Computed values

crystal	case	functional	remark	result
amorphous In-Ga-Zn oxide (In:Ga:Zn = 2:1:3)	Zn atom (with a share of the trapped electrons; neighbours O at 2.01, 2.01 and 2.12 Å; nearest metal Zn at 2.42 Å; 4.44 Å from the defect) at interstitial H (charge -1; as a hydroxyl; nearest metals Zn at 2.5 Å, Ga at 2.7 Å, Zn at 2.7 Å, In at 2.9 Å and In at 2.9 Å)	r2SCAN	not checked against measurements; a learned potential made the glass; it may ionize in a larger cell; metals trap two of the electrons, and in HSE06 such forms are almost never as stable as charge +1; includes a lasting rearrangement of the glass; without the cell's charged background, about 0.2 eV higher per unit of positive charge; with the core hole its sign may differ	initial-state Zn 1s core-level binding energy shift relative to the Zn average in the defect-free film 1.04 eV; initial-state Zn 1s core-level binding energy shift relative to the same atom in the defect-free structure 1.12 eV
bare RuO2(110)	ordered monolayer of the carboxylic acid C9H18O2 (R-COOH → RCOO* + H*, R = octyl, H* on a surface anion)	optB88-vdW on rev-vdW-DF2 geometries	this kind of calculation missed its lab check; r2SCAN+rVV10's magnetism here may be an artefact; at one density or more, not every molecule is bonded to the surface; at one density or more, protons moved, so the layer isn't quite the equation's product; at one density or more, without spin, though the layer may be magnetic	SAM packing density with the lowest energy per adsorbate (2.55 vs 3.4 vs 5.1) 2.55 molecules/nm²
interstitial H near the interface of GeO2 on Ge(001)	0.3 Å into the amorphous GeO2 from interface 1, bonded to 1 O at charge +1, bonded to 1 Ge at charge -1, Fermi level at the VBM of Ge, against H2 molecules	HISS	one site in one model; includes a wider rearrangement of the stack; the H stays a proton, with its electrons on the stack's own atoms; not converged with the cell's size; not checked against measurements	ΔHf (q = 0) 1.88 eV
CH2CHCCH(ads) → CHCHCCH(ads) + H(ads) on the Rh(100) surface	-	r²SCAN+rVV10//rev-vdW-DF2	not checked against measurements	surface reaction energy ΔE, each adsorbate in its own cell -0.18 eV